Q: What does r²SCAN+rVV10 give for HfCo3Al2 (P4/mmm)?
A: The formation energy from the elements is -0.40 eV/atom.

Q: What does r2SCAN meta-GGA give for BaHCl2 (P2/m)?
A: The formation energy from the elements is -2.21 eV/atom.

Q: What does WC give for SrY2F8 (C2/m) (remark: doubtful: it includes the strain energy of another functional's geometry)?
A: The formation energy from the elements is -4.08 eV/atom.

Task: estimate the MS-B86bl result for Ti2NbBi (P4/mmm).
Answer: formation energy from the elements -0.18 eV/atom

Q: What does r²SCAN+D3(BJ)-ATM give for silver aluminium selenide (P-4m2)?
A: The formation energy from the elements is -0.69 eV/atom.

Q: What does PET-MAD-S 1.6 (machine-learned potential) give for Ac4N2TeSeI2 (Cm)?
A: The formation energy from the elements is -1.80 eV/atom.

Task: estimate the WC result for Ti4In2CO (P-3m1).
Answer: formation energy from the elements -1.10 eV/atom

Task: estimate the r²SCAN+rVV10 result for CdCrSn (P4/nmm).
Answer: formation energy from the elements 0.09 eV/atom

Q: What does r²SCAN+rVV10 give for WPdNi4 (F-43m) (remark: doubtful: it includes the strain energy of another functional's geometry)?
A: The formation energy from the elements is -0.04 eV/atom.

Task: estimate the DFT (PBEsol) result for Sc3InY2N6 (Pmmm).
Answer: formation energy from the elements -1.58 eV/atom

Task: estimate the AM05 result for TaMoSi (P-62m).
Answer: formation energy from the elements -0.61 eV/atom

Q: What does r²SCAN+rVV10 give for Ge2S3Te (P3m1)?
A: The formation energy from the elements is -0.20 eV/atom.

Task: estimate the LAK result for Au2CdSiTe4 (I-42m) (remark: doubtful: it includes the strain energy of another functional's geometry).
Answer: formation energy from the elements -0.18 eV/atom

Task: estimate the PET-OMAD-S (machine-learned potential) result for Ba2HfTiRh2Sb4 (C222).
Answer: formation energy from the elements -0.70 eV/atom

Task: estimate the PET-OMAD-S (machine-learned potential) result for SrBa2Br5Cl (Cm).
Answer: formation energy from the elements -2.36 eV/atom

Q: What does MS-PBEl give for PdZnAgCu (P4mm)?
A: The formation energy from the elements is -0.11 eV/atom.